Computed values

Task: estimate the G0W0@ωB97X-D3(BJ)//ωB97X-D3(BJ) result for gaseous Si(NH2)4 (name: tetraaminosilane) (remark: not checked against measurements).
Answer: vertical ionization energy from occupied level 9 (counted from the HOMO, degenerate levels as one) 26.1 eV and vertical ionization energy from occupied level 10 (counted from the HOMO, degenerate levels as one) 27.2 eV